DFT results

| Compound | Symmetry | Case | Functional | Remark | Result | measured |
|---|---|---|---|---|---|---|
| tetragonal Be1 Br4 Cu2 | I-42m, tetragonal | - | PET-MAD-S 1.6 (machine-learned potential) | without LO-TO splitting | top zone-centre optical mode 466 cm-1 | - |
| triclinic Ir4 La1 Mo11 | P1, triclinic | far pair | optB88-vdW | doubtful: it includes the strain energy of another functional's geometry | pair interaction energy E_int (negative values indicate attraction) -0.855 eV | - |
| Ag1 Cu1 Hf1 In1 | - | thin film exposing the (110) face, about 14 Å thick, with Pd for the outermost Ag | r2SCAN | - | electron work function 4.43 eV | - |
| B1 PbSe | - | - | WC+SOC | doubtful: the gap is so narrow that the bands may be crossed or inverted | calculated bandgap energy 0.03 eV | band gap 0.26 eV (NaCl type, at L) |
| tetragonal Ba1 Mg1 Pt2 Zn1 | I-4m2, tetragonal | Au_{Pt} center, 1 in 10 | PBEsol | - | substitutional energy 0.26 eV | - |
| NbPd3 | P63/mmc | - | PET-OMat-S (machine-learned potential) | - | E_f -0.40 eV/atom | - |
| Sc4BBrCl4 | C2/m | neutral B interstitial, 30-atom cell | OFR2 | - | DOS near EF (about ±0.4 eV) 0.342 states/eV per atom | - |
| cubic Al1 Mo1 O6 Sr2 | Fm-3m, cubic | - | PBEsol+DMFT | - | maximum long-time d-shell magnetic moment in the paramagnetic phase 0.641 μB; maximum equal-time d-shell moment 1.664 μB | - |
| triclinic C3 Hf2 Mo2 | P-1, triclinic | neutral v_{C} center (next to 3 Hf and 3 Mo), 35-atom cell | PBEsol | - | DOS near EF (about ±0.4 eV) 0.417 states/eV per atom | - |
| tetragonal Hf3 N5 Ti2 | I4/mmm, tetragonal | neutral H_{i} center, 50-atom cell, from the pure elements | PBEsol | - | formation enthalpy 1.68 eV | - |
| hexagonal Br3 Ni1 Rb1(10-10) surface | P63/mmc, hexagonal | 6.3 Å film | PBEsol+DMFT | not the ground state | maximum long-time d-shell magnetic moment in the paramagnetic phase 1.883 μB; maximum equal-time d-shell moment 1.915 μB | - |
| trigonal Co2 Hf3 Ni1 Si3 | P3m1, trigonal | - | r2SCAN | - | calculated bandgap energy 0.00 eV | - |
| monoclinic Cd5 Hg1 Mg2 Te8 | Cm, monoclinic | - | r2SCAN | - | E_f -0.64 eV/atom | - |
| Pt2NiZn | I4/mmm | Ir substituting for Pt, 1 in 16 | PBEsol+DMFT | - | maximum long-time d-shell magnetic moment in the paramagnetic phase 0.481 μB; maximum equal-time d-shell moment 1.047 μB | - |
| tetragonal Mg1 Mn1 P1(100) surface | P4/nmm, tetragonal | 3.7 Å film | r2SCAN | - | calculated bandgap energy 0.00 eV | - |
| hexagonal Cu3 Ni1(11-20) surface | P-6m2, hexagonal | 5.0 Å film | r2SCAN | - | DOS near EF (about ±0.2 eV) 0.474 states/eV per atom; spin polarization near the Fermi level -27.18 %; max. atomic spin moment ms 0.673 μB | - |
| orthorhombic Cd1 Pb4 S5(100) surface | Immm, orthorhombic | 8.2 Å film | HSE06 | - | E_vac − E_VBM 5.13 eV | - |
| orthorhombic Hf2 Ir1 O8 W1(100) surface | Cmm2, orthorhombic | 10.2 Å film | r2SCAN | - | avg. NN distance rNN 1.949 angstrom; geometric slab thickness excluding atomic radii 9.495 angstrom; shortest interatomic contact 1.810 angstrom | - |
| tetragonal Ba1 Gd2 O5 Pd1(101) surface | P4/mbm, tetragonal | 8.7 Å film | PBEsol | - | specific surface energy 1.26 J/m^2 | - |
| rhombohedral Cl6 Cs1 I1(11-20) surface | R-3m, rhombohedral | 5.0 Å film | r2SCAN | - | E_vac − E_VBM 7.52 eV | - |
| orthorhombic In2 Mn1 O8 Te1(010) surface | Cmmm, orthorhombic | 10.4 Å film | PBEsol | - | net magnetization 0.25 μB/atom | - |
| monoclinic C5 Nb2 Ta4 | C2/m, monoclinic | - | PBEsol | - | E_f -0.71 eV/atom | - |
| trigonal Cl6 Co1 Tc1 | P-31m, trigonal | neutral Tc_{Cl} center, 24-atom cell | r2SCAN+rVV10 | doubtful | calculated largest energy gap near the Fermi level 0.497 eV; calculated energy separation between the highest filled and lowest empty states 0.497 eV | - |
| rhombohedral Fe1 Mn2 O6 Ta1 | R3, rhombohedral | neutral v_{Mn} center (site 2 of 2), 40-atom cell, from the pure elements | MS-B86bl | doubtful: it includes the strain energy of another functional's geometry | formation enthalpy 1.58 eV | - |